Computed values

According to optB88-vdW//rev-vdW-DF2, *CH3CH2CH2CH2 → *CH3CH2CH2CH + *H on t-WSi2(112) (tetragonal phase, Si-terminated) (remark: not checked against measurements) has a reaction energy (each species adsorbed separately) of 0.43 eV.
At the RPBE//rev-vdW-DF2 level, the reaction Rh(CH2CHCH2)3* + O* → Rh(CH2CHCH2)2* + CH2CHCH2O* on Rh(111) precovered with 5.7 CO per nm² (1.57 nm² cell) (remark: this method puts whole depositions too far uphill) shows a reaction energy (each species adsorbed separately) of -0.33 eV.
According to r2SCAN+rVV10//rev-vdW-DF2, the elementary step CH3O* → CH3* + O* on the Ru/Si-terminated (110) surface of RuSi in the CsCl structure type (remark: not checked against measurements) has a reaction energy (each species adsorbed separately) of -0.37 eV.
According to optB88-vdW//rev-vdW-DF2, the bond scission of adsorbed SiHF that gives SiF* and H* on molybdenum (111) (remark: not checked against measurements) has a reaction energy (each species adsorbed separately) of -0.29 eV.
At the rev-vdW-DF2//r2SCAN+rVV10 level, the reaction HfCl4 → HfCl3* + Cl* at a full inhibitor layer of ethanol (bound by EtOH → C2H5O* + ½ H2; 6.7 per nm²), less one molecule per cell, on clean TiN(100) surface (1.78 nm² cell) (remark: not checked against measurements) shows a reaction energy (from the separated reactants to the adsorbed products) of -2.31 eV.
At the optB88-vdW//rev-vdW-DF2 level, the reaction SiFI2* → SiFI* + I* on Ni-terminated δ-Ni2Si(100) (axes b < a < c) (remark: not checked against measurements; an adsorbate has partly split) shows a reaction energy (each species adsorbed separately) of -0.57 eV.
According to RPBE//r2SCAN+rVV10, the etch step HBr(g) → Br (on 1 Ni) + H (on 1 O) (HBr splitting its H-Br bond, starting over Ni and O) on clean NiO(100) surface (1.38 nm² cell) (remark: not checked against measurements; no Hubbard U) has a reaction energy (from the separated reactants to the product) of -0.79 eV.
At the optB88-vdW//rev-vdW-DF2 level, the reaction cyclo[CH(SiCl2)CHCHCHCH]* → (Cp)* + SiCl2* on Ni/Si-terminated NiSi(010) (axes b < a < c) (remark: not checked against measurements) shows a reaction energy (each species adsorbed separately) of -0.11 eV.
According to optB88-vdW//rev-vdW-DF2, the bond scission of adsorbed BH2Br that gives BHBr* and H* on tungsten (110) (remark: not checked against measurements) has a reaction energy (each species adsorbed separately) of -0.01 eV.
At the rev-vdW-DF2 level, the bond scission of adsorbed N(CH3)3 that gives CH3N(CH2)CH3* and H* on platinum (111) (remark: not checked against measurements) shows a reaction energy (each species adsorbed separately) of -0.17 eV.
According to HSE06-D3(BJ)//r2SCAN+rVV10, the reaction [C2F3O2]* + Mo(CO)6 → [C2F3O2]Mo(CO)5* + CO at a full inhibitor layer of CF3COOH (bound by CF3COOH + OH* → C2O2F3* + H2O; 3.4 per nm²), less one molecule per cell, on amorphous SiO2 with 4.1×10¹⁴ OH/cm² (1.45 nm² cell) (remark: not checked against measurements; one patch of a glass that a learned potential made; the separated products may be too high; the slab has a lower form) has a reaction energy (from the separated reactants to the separated products) of 0.90 eV.
According to rev-vdW-DF2, the reaction Ta(CH3C(CH2)CH3)F4* → TaF4* + CH3C(CH2)CH3* on Al-terminated Al3Ta(110) (remark: this method puts whole depositions too far uphill) has a reaction energy (each species adsorbed separately) of 0.07 eV.
At the rev-vdW-DF2 level, the reaction of adsorbed Al(CH3CH(CH2)CH3)2 with adsorbed ScCl3 to give adsorbed Al(CH3CH(CH2)CH3)2Cl and ScCl2 on the Al/Sc-terminated (111) surface of Al3Sc (remark: this method puts whole depositions too far uphill) shows a reaction energy (each species adsorbed separately) of 0.73 eV.
At the ωB97M-V//r2SCAN+rVV10 level, the reaction H* + H* → H2(g) (recombinative desorption) at neighbouring atoms of two dimers in one row (Si-H and Si-H) on H-covered Si(001)-2×1, with one C atom in the nearest like top site that isn't bonded to the site (2.36 nm² cell) (remark: not checked against measurements) shows a reaction energy (to the separated products) of 2.68 eV, a reaction energy (to the adsorbed products, before desorption) of 2.62 eV and a desorption energy of the gaseous product of 0.06 eV.
At the r2SCAN+rVV10//rev-vdW-DF2 level, the surface reaction CH3CH2C(C)(O)CHCC_ads → CH3CH2C(C)O_ads + CHCC_ads over Ru(10-15) (remark: not checked against measurements) shows a reaction energy (each species adsorbed separately) of -0.64 eV.
According to RPBE//rev-vdW-DF2, CH2N(a) → HCN(a) + H(a) on CoSi(100)-Co/Si (remark: not checked against measurements) has a reaction energy (each species adsorbed separately) of 0.44 eV.